Q: What does SevenNet-l3i5 (machine-learned potential) give for ordered Hf$_{0.2}$Zr$_{0.8}$O$_2$ [I4/m, #87] (ε$_{biax}$ = +1.5% in the (100) plane)?
A: The average volume per atom is 11.5 A^3/atom.

Task: estimate the PBEsol result for InGaZnO4 [R3m] (-1.5% uniaxial strain along [0001]).
Answer: m$_e$* 0.19 m0
When unstrained InGaZnO4 (amorphous) is measured, the electron mass is 0.34 m_e.

Task: estimate the PBEsol result for SnZrTi$_2$O$_8$ [Pmm2, #25] (P = 9 GPa).
Answer: unit-cell parameter a 3.423 angstrom, b-axis lattice constant 3.445 angstrom, c-axis length 10.19 angstrom, crystal density 5.994 g/cm³, average nearest-neighbor distance 1.963 angstrom and minimum distance from Sn to its nearest neighbors 1.997 angstrom

Q: What does SevenNet-l3i5 (machine-learned potential) give for PtAuZn$_2$Ge$_2$ [R$\bar{3}$m, #166]?
A: The lowest zone-centre optic mode frequency (negative when imaginary) is 23.71 cm^-1.

Task: estimate the r²SCAN+SOC result for ThP$_2$ [P4/nmm, #129].
Answer: average volume per atom 22.1 A^3/atom

Q: What does PBE give for TaRu$_3$ [Pm$\bar{3}$m, #221]?
A: The DOS within ~0.2 eV of E$_F$ is 1.150 states/eV per atom, the Fermi-surface average of v$_F$ is 4.696 10⁵ m/s, the VRH shear modulus G is 130.5 GPa, the Hill-averaged Young's modulus is 338.6 GPa, the single-crystal elastic constant C11 is 393.8 GPa and the single-crystal elastic constant C12 is 221.6 GPa.

Q: What does LAK give for Mo$_3$NbC$_3$Si [Immm, #71]?
A: The DOS within ~0.2 eV of E$_F$ is 0.640 states/eV per atom.

Q: What does PBEsol give for Sn3Ge3N8 [Pm] (+2.25% biaxial strain in the (001) plane)?
A: The calculated band gap is 0.69 eV.